Simulation summary

Q: What does PET-MAD-S 1.6 (machine-learned potential) give for Sn3Ga8Ca4Ge (I4/mmm, tetragonal)?
A: The G_VRH is 25.73 GPa, the Young's modulus (Voigt–Reuss–Hill average) is 64.33 GPa, the maximum phonon frequency at Γ (simulation cell) is 217.8 cm⁻¹, the ΔH_mix relative to CaGa2Sn (P4/mmm) and CaGa2Ge (P4/mmm) is -0.392 meV atom⁻¹, the ν_VRH is 0.250 and the longitudinal sound velocity vl (polycrystalline) is 3.756 km s⁻¹.

Q: What does r2SCAN give for the (101) surface of IrNi5Zn4 (P4/mmm) (10.4 Å film)?
A: The electronic DOS in a window of about ±0.2 eV centered on the Fermi energy is 0.709 states/eV per atom.

Task: estimate the HSEsol result for a neutral Zr-on-Zn antisite in Zr4ZnO2 (P21/m) (28-atom cell).
Answer: electronic DOS in a window of about ±0.4 eV centered on the Fermi energy 0.393 states/eV per atom

Q: What does M05 give for a Se-on-S substitution in Zn3STe2 (P63mc, hexagonal) (1 in every 8 substituted)?
A: The calculated largest gap near EF is 2.137 eV and the calculated gap between the highest occupied and lowest unoccupied levels is 2.137 eV.

Task: estimate the M06-SX result for a Sn-on-Bi substitution (site 1 of 4) in Bi3O5 (P-1, triclinic) (1 in every 12 substituted) (remark: doubtful).
Answer: calculated largest gap near EF 1.254 eV

Task: estimate the MACE-MPA-0 (machine-learned potential) result for Zn3Pd2Sr2 (010) (C2/m, monoclinic) (10.3 Å thick film).
Answer: surface energy 0.81 J/m2

Q: What does HISS give for MoW4Nb5 (101) (P4/mmm, tetragonal) (6.3 Å thick film) (remark: doubtful: it includes the strain energy of another functional's geometry)?
A: The surface energy is 3.66 J/m2.

Task: estimate the HSE06 result for a neutral O-site vacancy (site 4 of 6) in V2Bi4O11 (P-1, triclinic) (supercell size: 34 atoms, reference: pure elements).
Answer: formation energy 5.10 eV

Task: estimate the HSE06 result for KRbS (001) (Pnma, orthorhombic) (9.4 Å thick film).
Answer: E_vac − E_VBM 3.39 eV

Q: What does PBEsol give for a neutral Ba-site vacancy in SnGa7Ba2 (P-4m2, tetragonal) (supercell size: 30 atoms) (remark: doubtful)?
A: The electronic DOS in a window of about ±0.4 eV centered on the Fermi energy is 0.330 states/eV per atom.

Task: estimate the HSE06 result for InCd2NaS4 (100) (I-42m, tetragonal) (9.0 Å thick film).
Answer: electron affinity (EA) 4.09 eV

Q: What does LAK give for a neutral O-site vacancy (next to 2 Mg and 2 Zr) in ZrMg2O4 (C2/m, monoclinic) (supercell size: 42 atoms, reference: pure elements) (remark: doubtful: it includes the strain energy of another functional's geometry)?
A: The formation energy is 6.84 eV.